First-principles data

Task: estimate the HSE06@PBE result for ordered Ge0.125Si0.875 [#38] (pressure: 3 GPa).
Answer: calculated lowest direct band-gap energy E_dir 1.152 eV

Q: What does r2SCAN+D3(BJ) give for LiBeBi [P63/mmc]?
A: The calculated lowest direct band-gap energy E_dir is 1.704 eV.